Calculated properties

unsaturated bond on a Si atom bonded to three other Si atoms, close to the interface of HfO2 on Si(001), 0.6 Å into the Si from interface 1, the upper (001) face of Si against HfO2, total charge 0, reaction: Si-H + NH3 → Si-NH2 + H2
functional: r2SCAN+rVV10 + transition-state theory with a kT/h prefactor
remark: one path at one site in one model; the bonds that change differ from those named; not checked against measurements
base-10 logarithm of the zero-point-corrected forward rate in s⁻¹ at 125 °C: 9.6
base-10 logarithm of the zero-point-corrected forward rate in s⁻¹ at 400 °C: 11.2
decadic logarithm of the ZPVE-corrected rate constant of the reverse reaction in s⁻¹ at 125 °C: 5.4
decadic logarithm of the ZPVE-corrected rate constant of the reverse reaction in s⁻¹ at 400 °C: 8.7

TiCl4/Si2Cl6/H2 thermal ALD of TiSi2 on Si/Ti-terminated C54-TiSi2(131) (a < b < c axes), doses: 10 Pa for 2 s then 100 Pa for 10 s then 100 Pa for 10 s, with 5 s purges
functional: a mean-field microkinetic model on r2SCAN+rVV10//rev-vdW-DF2 (worse than guessing on published processes)
remark: this model missed its lab check; some by-products' volatility is assumed; no growth of TiSi2; that may be false, as this functional puts deposition too far uphill
net Si deposition per ALD cycle at 100 °C: 0.00 atoms/nm²
net Ti deposition per ALD cycle at 100 °C: 0.00 atoms/nm²
net Si deposition per ALD cycle at 300 °C: 0.00 atoms/nm²
net Ti deposition per ALD cycle at 300 °C: 0.00 atoms/nm²

scission of surface-bound Ru(C2H5)F4 into surface-bound RuF4 and C2H5 on the Al/Ru termination of RuAl(110)
functional: rev-vdW-DF2
remark: this method puts whole depositions too far uphill
reaction energy relative to isolated adsorbed species, without coadsorbate interactions: -0.41 eV

a Ga vacancy with added 2 H near the interface of Al2O3 on GaN(0001), 3.4 Å into the GaN from interface 1, the Ga face, (0001), of GaN against Al2O3
functional: HISS
remark: one site in one model; a metastable level in HSE06; the same calculation in HSE06 missed its lab check
thermodynamic charge transition level ε(0/-1) referenced to the GaN valence band maximum: 1.54 eV

HfZrO4 (Pc, no. 7), substitutional Si on the Hf site paired with substitutional W on the Hf site, polar orthorhombic phase, Hf and Zr in alternate (001) planes, charge -1, spin 3/2, about C1 symmetry, nucleus: W with 6 O at 2.06 to 2.18 Å, part of the defect and with the most spin
functional: DD-PBE0 on HSE06 geometries
remark: transition-metal guests' couplings missed their lab check; much of the isotropic part may be the PAW potential's error; the PAW potential made test molecules' isotropic parts too large; the orbital term is left out, and may be large; the isotropic part lacks core polarization
¹⁸³W isotropic hyperfine coupling constant: -138 MHz

second intermediate in the aqueous cleavage of the Ga-O bond of Ga(OH)2(H2O)-OZn(OH)(H2O)2 (a cluster model of an oxide of In, Ga, Zn or Sn, such as IGZO or ITO) by oxalic acid, 3 further explicit waters, etchant at 1 mol/L, a path on which the metal first binds the new group; at this point: with the bond whole and a new group other than water on the metal
functional: ωB97M-V/SMD//B3LYP-D4
WBI(Ga–O_leaving): 0.56

amorphous Ga-Zn oxide (Ga:Zn = 2:1), Ga atom (bonded to 4 O; 2.88 Å from the defect) at an O vacancy holding one H (charge +1; as H on metal; the missing O was bonded to 2 Ga and 1 Zn; nearest metals Ga at 1.7 Å, Zn at 3.0 Å, Ga at 3.0 Å, Ga at 3.2 Å and Ga at 3.5 Å)
functional: HSE06 on r2SCAN geometries
remark: such values missed their lab check; a learned potential made the glass; includes a lasting rearrangement of the glass
C_Q(⁷¹Ga): 15.8 MHz

bare β-Si3N4(0001), C atom (in C12H9Co2O6; bonded to O and Co; C-O 1.14 Å, C-Co 1.77 Å; one of 3 alike) of reacted dicobalt hexacarbonyl tert-butylacetylene (split into C12H9Co2O6 (on N and Si) and H (on N)), coverage 0.67 per nm²
functional: HSE06 ΔSCF on r2SCAN+rVV10 geometries
remark: not checked against measurements; the surface is metastable, as it has a lower form; other products may be lower; less sure, as electrons probably drifted into a level that the hole pulls down
core-level C 1s binding-energy shift (relative to C bonded to O and Co in gaseous CCTBA, a mean over 6 such atoms): -1.04 eV

interstitial F beneath the N-terminated (10-11) surface of ε-TaN, 1.2 F atoms/nm², lowest-energy site 2.15–4.3 Å below the surface
functional: RPBE on rescaled rev-vdW-DF2 geometries
remark: the same calculation in rev-vdW-DF2 missed its lab check on pure metals
ΔE_abs(F) vs. HF(g) − ½ H2(g) (< 0 exothermic): 2.06 eV
ΔE relative to on-surface F: 4.29 eV

clean Si(001)-2×1, band of the antisymmetric Si-Cl stretch of Cl bonded to Si (one mode per cell) at the reacting site after the step SiCl2(g) → SiCl2* (at neighbouring atoms of two dimers in one row (bare Ge and bare Ge)), 2.4 nm² cell
functional: DFT (PBEsol)
remark: the product may have lower forms
average length of the bonds undergoing the stretching vibration: 2.067 angstrom

InP (F-43m, no. 216), V_P at the In core of the 90° Shockley partial dislocation, Burgers vector 1/6⟨112⟩, line along ⟨110⟩, glide plane (111), core structure: glide set, with the double-period reconstruction, one defect per 16.7 Å of line
functional: r2SCAN meta-GGA
separation between the most favourable binding site and the centre of the dislocation core in charge state +1: 0.6 angstrom
excess Voronoi volume of its most stable site in the clean dislocation core, for charge state +1: 0.6 %

amorphous indium zinc oxide with an atomic In:Zn ratio of 1:5, O atom (bonded to 1 In and 3 Zn at 1.96 to 2.25 Å), defect-free quenched configuration #4
functional: LAK on r2SCAN geometries
remark: such values missed their lab check; a learned potential made the glass
¹⁷O QCC (C_Q): -1.70 MHz